Calculated properties

## rhombohedral Ti$_3$Ru$_4$Sb (space group R-3m)
DFT (r2SCAN) results
density: 9.348 g/cm³
mean distance to the nearest neighbour: 2.649 Å
lattice constant a: 4.366 Å
lattice constant c: 21.61 Å
mean distance from the Ti site to its 8 nearest neighbours: 2.678 Å

## tetragonal RhCo$_3$Ni$_2$Ga$_6$ (space group I4/mmm)
DFT (PBEsol) results
density: 9.413 g/cm³
mean distance to the nearest neighbour: 2.474 Å
lattice constant a: 4.070 Å
lattice constant c: 17.37 Å
mean distance from the Ga site to its first shell of neighbours: 2.629 Å